{"formula": "TiN", "sg": "I4/mmm, no. 139", "case": "neutral V_Ti, 54-atom supercell at +0.75% equibiaxial strain parallel to (001), Ti-rich growth conditions", "xc": "r2SCAN", "remark": "doubtful", "defect formation enthalpy ΔH_f [eV]": 3.06}